First-principles data

compound, symmetry, system, functional, remark, result
RhSb, -, "(001)-cut slab, about 10 Å thick", PBEsol, -, cell length a 3.884 Å; unit-cell parameter b 5.952 Å; avg. NN distance r_NN 2.588 Å; out-of-plane distance between the outermost atoms 8.450 Å
Ga2Te3, I41md, "P substituting for Te (2-fold site), 1 in 18", HSE06, -, cell length a 7.709 Å; lattice parameter c 12.06 Å; mean dopant–neighbour distance over the 2 closest atoms 2.364 Å; lattice volume change on a per-atom basis -0.701 %
hexagonal WRh3, P63/mmc, "Sr-for-Rh substitution, 5.56% Sr", r2SCAN, -, cell length a 5.554 Å; lattice parameter c 4.407 Å; mean dopant–neighbour distance over the 12 closest atoms 2.866 Å; lattice volume change on a per-atom basis 4.428 %
SrAl2O4, C2, -, PBEsol, -, cell length a 8.978 Å; unit-cell parameter b 5.071 Å; lattice parameter c 8.482 Å; density 3.544 g/cc; avg. NN distance r_NN 1.862 Å; interaxial angle β in the conventional cell 93.72 °
tetragonal AgInS2, -, "Bi-for-S substitution, 1 in 16", HSE06, -, cell length a 5.946 Å; lattice parameter c 11.47 Å; mean dopant–neighbour distance over the 4 closest atoms 2.861 Å; lattice volume change on a per-atom basis 2.111 %
trigonal PtCu2Al2, P3m1, -, r2SCAN, -, cell length a 4.066 Å; lattice parameter c 5.120 Å
monoclinic Na2YBiTe4, P2/m, -, r2SCAN, -, cell length a 7.745 Å; unit-cell parameter b 4.451 Å; lattice parameter c 7.942 Å
zinc-blende InSb, F-43m, "Bi substituting for Sb, 1 in 16", r2SCAN, "doubtful: the k-mesh, or the interpolation on it, may be too coarse", cell length a 6.574 Å; lattice volume change on a per-atom basis 0.897 %
orthorhombic Cs2PtCl2Br2, Pmm2, "Te-for-Br substitution, 1 in 8", HSE06, -, cell length a 4.835 Å; unit-cell parameter b 7.784 Å; lattice parameter c 7.785 Å; mean distance between the dopant and the closest atom 2.521 Å; lattice volume change on a per-atom basis 1.842 %
Sc2CoSi2, C2/m, "Bi substituting for Si (next to 1 Co, 7 Sc and 1 Si), 8.33% Bi", r2SCAN, -, cell length a 9.917 Å; unit-cell parameter b 3.965 Å; lattice parameter c 9.549 Å; mean dopant–neighbour distance over the 9 closest atoms 2.879 Å; lattice volume change on a per-atom basis 2.726 %
tetragonal Ru3NiAl4, I4/mmm, "Fe-for-Ni substitution, 1 in 4", PBEsol, -, cell length a 4.166 Å; lattice parameter c 11.83 Å; mean dopant–neighbour distance over the 8 closest atoms 2.548 Å; lattice volume change on a per-atom basis 0.082 %
tetragonal Ag3SiTe4, I-42m, "Br-for-Te substitution, 1 in 16", r2SCAN, -, cell length a 6.287 Å; lattice parameter c 12.52 Å; mean dopant–neighbour distance over the 4 closest atoms 3.110 Å; lattice volume change on a per-atom basis 1.264 %
V9Mo2, C2/m, -, r2SCAN, -, cell length a 12.46 Å; unit-cell parameter b 4.297 Å; lattice parameter c 6.489 Å; density 7.170 g/cc; avg. NN distance r_NN 2.545 Å; interaxial angle β in the conventional cell 119.9 °
rhombohedral Sb2Se2Te, R3m, "Ta-for-Sb substitution (next to 6 Se), 1 in 14", r2SCAN+rVV10, -, cell length a 4.151 Å; lattice parameter c 28.91 Å; mean dopant–neighbour distance over the 6 closest atoms 2.612 Å; lattice volume change on a per-atom basis -0.652 %
RhPt3, P4/mmm, "Pd substituting for Pt (site 1 of 2), under +2.4% of biaxial strain in the (001) plane, 1 in 24", PBEsol, -, cell length a 3.977 Å; lattice parameter c 3.763 Å; mean dopant–neighbour distance over the 12 closest atoms 2.762 Å; lattice volume change on a per-atom basis -0.112 %
2H-BaNiO3, P63/mmc, "Ir substituting for Ni, 1 in 6", r2SCAN, -, cell length a 5.663 Å; lattice parameter c 4.867 Å; mean dopant–neighbour distance over the 6 closest atoms 2.003 Å; lattice volume change on a per-atom basis 2.247 %
Cs3Na3As2, R-3m, -, r2SCAN, -, cell length a 6.730 Å; lattice parameter c 24.97 Å
Cd5S3Se2, Immm, "P substituting for S (site 1 of 2), 1 in 9", r2SCAN, -, cell length a 3.912 Å; unit-cell parameter b 5.566 Å; lattice parameter c 19.62 Å; mean dopant–neighbour distance over the 6 closest atoms 2.695 Å; lattice volume change on a per-atom basis 0.066 %
tetragonal InGaP2, P-4m2, "Al-for-Ga substitution (site 3 of 3), 1 in 8", r2SCAN, -, cell length a 4.005 Å; lattice parameter c 22.86 Å; mean dopant–neighbour distance over the 4 closest atoms 2.397 Å; lattice volume change on a per-atom basis 0.084 %
rhombohedral Pd3AuSn2Sb6, R-3, "Cu-for-Pd substitution, 1 in 6", r2SCAN, -, cell length a 9.311 Å; lattice parameter c 11.37 Å; mean dopant–neighbour distance over the 6 closest atoms 2.666 Å; lattice volume change on a per-atom basis -0.510 %
orthorhombic Sr3Pd2Al9, Immm, -, r2SCAN, -, cell length a 4.453 Å; unit-cell parameter b 10.32 Å; lattice parameter c 12.85 Å
alpha-Cu3V2O8, P-1, "Au substituting for Cu (4-fold site), 1 in 6", r2SCAN, -, cell length a 5.190 Å; unit-cell parameter b 5.417 Å; lattice parameter c 6.544 Å; mean dopant–neighbour distance over the 4 closest atoms 2.003 Å; lattice volume change on a per-atom basis 2.533 %
tetragonal SrCo2PAs, I4mm, -, PBEsol, -, cell length a 3.779 Å; lattice parameter c 11.64 Å
MgHf4Se8, R-3m, "Zr substituting for Hf (site 1 of 2), 1 in 8", r2SCAN, -, cell length a 7.461 Å; lattice parameter c 19.59 Å; mean dopant–neighbour distance over the 6 closest atoms 2.707 Å; lattice volume change on a per-atom basis 0.619 %
hexagonal MgY2N, P63/mmc, "Cd-for-Mg substitution, 1 in 8", r2SCAN, -, cell length a 3.491 Å; lattice parameter c 16.69 Å; mean dopant–neighbour distance over the 12 closest atoms 3.470 Å; lattice volume change on a per-atom basis -0.644 %
hexagonal V4InC2Sb, P-6m2, -, r2SCAN, -, cell length a 3.119 Å; lattice parameter c 12.79 Å
orthorhombic SnGa2O4, Ama2, "N-for-O substitution (site 1 of 3), 1 in 24", r2SCAN, -, cell length a 8.402 Å; unit-cell parameter b 9.575 Å; lattice parameter c 5.158 Å; mean dopant–neighbour distance over the 2 closest atoms 1.910 Å; lattice volume change on a per-atom basis -0.619 %
tetragonal Ti4Ru5Ga, P4/mmm, "Pb-for-Ga substitution, 1 in 4", r2SCAN, -, cell length a 3.077 Å; lattice parameter c 15.28 Å; mean dopant–neighbour distance over the 14 closest atoms 2.867 Å; lattice volume change on a per-atom basis 1.597 %
AgCu2, P-3m1, "Cd substituting for Ag, 1 in 9", r2SCAN, -, cell length a 2.732 Å; lattice parameter c 6.365 Å; mean dopant–neighbour distance over the 12 closest atoms 2.739 Å; lattice volume change on a per-atom basis 0.719 %
rhombohedral CdZn5Te6, R3, "Ga-for-Zn substitution (site 3 of 3), 1 in 20", r2SCAN, -, cell length a 7.574 Å; lattice parameter c 21.66 Å; mean dopant–neighbour distance over the 4 closest atoms 2.764 Å; lattice volume change on a per-atom basis 0.922 %
Ag5Al, -, "(10-10)-cut slab, about 9 Å thick ({11-20} on the underlying hexagonal axes)", PBEsol, -, cell length a 4.643 Å; unit-cell parameter b 4.936 Å; avg. NN distance r_NN 2.745 Å; out-of-plane distance between the outermost atoms 7.025 Å
rhombohedral Ca2BiSbO6, R-3, -, PBEsol, -, cell length a 5.863 Å; lattice parameter c 14.15 Å